DFT results

According to r²SCAN+rVV10 shifted to the HSE06 gap, the cesium copper plutonium bromide Cs<sub>2</sub>CuPuBr<sub>6</sub> (space group C2/m) has a long-wavelength index of refraction of 1.80, an electronic part of the relative permittivity (ε<sub>el</sub>) of 3.25, a 589 nm refractive index of 1.84, a zero-frequency electronic birefringence Δn(0) of 0.056, a Δn at 589 nm of 0.073 and an Abbe number (ν<sub>d</sub>) of 28.